Calculated properties

Formula & Symmetry & Theory & Remark & Enthalpy of formation [eV per atom] \\
\hline
SeTeZr & P-3m1 & MACE-MPA-0 (machine-learned potential) & doubtful: it includes the strain energy of another functional's geometry & -1.12 \\